| Crystal | Space group | System | Functional | Remark | Result |
|---|---|---|---|---|---|
| LiZrMn2Se6 | P-3m1, no. 164 | neutral Li_Mn, 30-atom supercell | r2SCAN+rVV10 | - | average outward displacement of the defect's nearest neighbors 0.135 Å; maximum host-atom displacement Δr_max 0.262 Å |
| Cd3ZnSe2Te2 | Pm, no. 6 | neutral v_Te (next to 2 Cd and 2 Zn), supercell size: 32 atoms, reference: pure elements | SOGGA | doubtful: it includes the strain energy of another functional's geometry | formation energy E_f 2.75 eV |